First-principles data

According to PW91, triclinic AlBr2Cl4Sc (space group #2) has an electron effective mass of 1.47 electron masses.
According to vdW-DF-cx, LaYCl6 (space group P-6) has an electron effective mass of 4.45 electron masses.
According to PBEsol, Pb3ZrHf2O9 (space group Amm2) has an electron effective mass of 0.34 electron masses.
At the PBE level, monoclinic InN7Sc5Y (space group #8) shows an electron effective mass of 0.32 electron masses.
According to PBE+D3(BJ), an isolated sheet of rhombohedral BiSbTe3 (space group #160) (1L) has an electron effective mass of 0.10 electron masses.
According to r2SCAN+D4, α-MgO4S has an electron effective mass of 0.51 electron masses.
According to MS2, rhombohedral AlO3Y (space group #167) has an electron effective mass of 1.05 electron masses.
According to PBEsol, tetragonal CdNa2SnTe4 (space group #121) (remark: doubtful: the gap is so narrow that the bands may be inverted) has an electron effective mass of 0.21 electron masses.
According to r2SCAN, orthorhombic Na4O8SSe (space group #22) has an electron effective mass of 0.64 electron masses.
At the r2SCAN+D3(BJ) level, a sheet of H4MgCdO4 (space group C2/m) (1 layer) shows an electron effective mass of 0.55 electron masses.
At the PBE+D3(BJ) level, SnPb3I8 (space group P-3m1) shows an electron effective mass of 0.32 electron masses.
According to PBEsol, triclinic Cd6Hg2MgSe10Zn (space group #1) has an electron effective mass of 0.04 electron masses.
At the PBE level, triclinic AlAs4GaIn4P2 (space group #1) shows an electron effective mass of 0.04 electron masses.
According to LDA, an isolated sheet of rhombohedral MoSeTe (space group #160) (1L) (remark: doubtful) has an electron effective mass of 0.61 electron masses.
According to PBE, monoclinic O4TaY (space group #14) has an electron effective mass of 1.42 electron masses.
At the r2SCAN level, monoclinic AlInN3Y (space group #8) shows an electron effective mass of 0.35 electron masses.